Mg4Sc4CoNi (space group Cmmm)
functional: mBEEF
remark: doubtful: it includes the strain energy of another functional's geometry
energy of mixing ΔE_mix (reference states: Mg2Sc2Co and Mg2Sc2Ni, both in space group I4/mmm): 12.53 meV per atom